{"compound": "WCo₃", "space_group": "I4/mmm", "method": "r2SCAN + spin-orbit coupling", "MAE/V [MJ/m³]": 3.49, "magnetocrystalline anisotropy energy [meV per magnetic atom]": 0.33, "μ₀H_a [T]": 16, "magnetic hardness parameter": 3.75, "upper limit of the energy product [kJ/m³]": 62}
{"compound": "Ti₃Sn", "space_group": "Pmmn", "method": "r2SCAN + spin-orbit coupling", "MAE/V [MJ/m³]": 0.018, "magnetocrystalline anisotropy energy [meV per magnetic atom]": 0.0027}
{"compound": "Ni₈Ga₂Al", "space_group": "Immm", "method": "r2SCAN + spin-orbit coupling", "MAE/V [MJ/m³]": 0.29, "magnetocrystalline anisotropy energy [meV per magnetic atom]": 0.029}
{"compound": "MnPd₇Sb₂As₂", "space_group": "I4/mmm", "method": "r2SCAN + spin-orbit coupling", "MAE/V [MJ/m³]": -0.10, "magnetocrystalline anisotropy energy [meV per magnetic atom]": -0.14}
{"compound": "Cr₂Rh₈Pt", "space_group": "C2/m", "method": "r2SCAN + spin-orbit coupling", "MAE/V [MJ/m³]": 0.58, "magnetocrystalline anisotropy energy [meV per magnetic atom]": 0.27}
{"compound": "Hf5Fe4Ru", "space_group": "P4/mmm", "method": "r2SCAN + spin-orbit coupling", "MAE/V [MJ/m³]": -0.85, "magnetocrystalline anisotropy energy [meV per magnetic atom]": -0.21}
{"compound": "Hf2FeCu3Al2", "space_group": "P3m1", "method": "r2SCAN + spin-orbit coupling", "MAE/V [MJ/m³]": 0.38, "magnetocrystalline anisotropy energy [meV per magnetic atom]": 0.29}
{"compound": "V₆MnRu₅", "space_group": "Immm", "method": "r2SCAN + spin-orbit coupling", "MAE/V [MJ/m³]": 0.021, "magnetocrystalline anisotropy energy [meV per magnetic atom]": 0.0031}
{"compound": "LaFe₄Zn₈", "space_group": "I4/mmm", "method": "r2SCAN + spin-orbit coupling", "MAE/V [MJ/m³]": -0.61, "magnetocrystalline anisotropy energy [meV per magnetic atom]": -0.19}
{"compound": "CaCo₄Sn₄Ge₂", "space_group": "I4̄2m", "method": "r2SCAN + spin-orbit coupling", "MAE/V [MJ/m³]": -0.0030, "magnetocrystalline anisotropy energy [meV per magnetic atom]": -0.0009}
{"compound": "Sr₂Fe₂O₅", "space_group": "Pbam", "method": "r2SCAN + spin-orbit coupling", "MAE/V [MJ/m³]": 0.041, "magnetocrystalline anisotropy energy [meV per magnetic atom]": 0.015}
{"compound": "VCrC2", "space_group": "R-3m", "method": "r2SCAN + spin-orbit coupling", "MAE/V [MJ/m³]": 0.078, "magnetocrystalline anisotropy energy [meV per magnetic atom]": 0.017}
{"compound": "Mn₄Co₃Pt", "space_group": "Pmmm", "method": "r2SCAN + spin-orbit coupling", "MAE/V [MJ/m³]": 0.057, "magnetocrystalline anisotropy energy [meV per magnetic atom]": 0.0050}
{"compound": "ScFe4Ga8", "space_group": "I4/mmm", "method": "r2SCAN + spin-orbit coupling", "MAE/V [MJ/m³]": 0.58, "magnetocrystalline anisotropy energy [meV per magnetic atom]": 0.17, "μ₀H_a [T]": 2.9, "magnetic hardness parameter": 1.67, "upper limit of the energy product [kJ/m³]": 52}
{"compound": "Na₆VH₈", "space_group": "Fm3̄m", "method": "r2SCAN + spin-orbit coupling", "MAE/V [MJ/m³]": -0.0052, "magnetocrystalline anisotropy energy [meV per magnetic atom]": -0.0065}
{"compound": "Hf₃ZrMn₈", "space_group": "R3m", "method": "r2SCAN + spin-orbit coupling", "MAE/V [MJ/m³]": 0.43, "magnetocrystalline anisotropy energy [meV per magnetic atom]": 0.065}
{"compound": "HfCo2Pd", "space_group": "P4/mmm", "method": "r2SCAN + spin-orbit coupling", "MAE/V [MJ/m³]": 4.22, "magnetocrystalline anisotropy energy [meV per magnetic atom]": 0.74, "μ₀H_a [T]": 28, "magnetic hardness parameter": 6.06, "upper limit of the energy product [kJ/m³]": 29}
{"compound": "RaFeIO6", "space_group": "P312", "method": "r2SCAN + spin-orbit coupling", "MAE/V [MJ/m³]": 0.085, "magnetocrystalline anisotropy energy [meV per magnetic atom]": 0.076}
{"compound": "HfCo₄Ge₂", "space_group": "P4₂/mnm", "method": "r2SCAN + spin-orbit coupling", "MAE/V [MJ/m³]": 1.68, "magnetocrystalline anisotropy energy [meV per magnetic atom]": 0.24, "μ₀H_a [T]": 5.3, "magnetic hardness parameter": 1.83, "upper limit of the energy product [kJ/m³]": 126}
{"compound": "Fe2CoPd9", "space_group": "P4/mmm", "method": "r2SCAN + spin-orbit coupling", "MAE/V [MJ/m³]": 0.44, "magnetocrystalline anisotropy energy [meV per magnetic atom]": 0.16, "μ₀H_a [T]": 1.3, "magnetic hardness parameter": 0.90, "upper limit of the energy product [kJ/m³]": 134}
{"compound": "CoNi₅Zn₄", "space_group": "P4/mmm", "method": "r2SCAN + spin-orbit coupling", "MAE/V [MJ/m³]": -0.014, "magnetocrystalline anisotropy energy [meV per magnetic atom]": -0.0033}
{"compound": "Sc₂Co₃Sn", "space_group": "P6₃/mmc", "method": "r2SCAN + spin-orbit coupling", "MAE/V [MJ/m³]": -0.90, "magnetocrystalline anisotropy energy [meV per magnetic atom]": -0.18}
{"compound": "VSeI", "space_group": "I4̄m2", "method": "r2SCAN + spin-orbit coupling", "MAE/V [MJ/m³]": -1.15, "magnetocrystalline anisotropy energy [meV per magnetic atom]": -0.56}
{"compound": "NbNi8Pt3", "space_group": "P3m1", "method": "r2SCAN + spin-orbit coupling", "MAE/V [MJ/m³]": 2.07, "magnetocrystalline anisotropy energy [meV per magnetic atom]": 0.24, "μ₀H_a [T]": 14, "magnetic hardness parameter": 4.29, "upper limit of the energy product [kJ/m³]": 28}